| compound | system | theory | remark | d_min(H-Si) [Å] | d_min(H-Ti) [Å] | net atomic charge of the H solute from Bader analysis [e] | dilation normal to the GB plane relative to the clean GB [Å] |
|---|---|---|---|---|---|---|---|
| interstitial H solute at the (101) twin grain boundary in C54-type TiSi2 | 2.49 solute atoms per nm², with a the shortest axis and c the longest | DFT-r2SCAN | the solute's site lies off the boundary plane | 1.79 | 1.84 | -0.67 | 0.04 |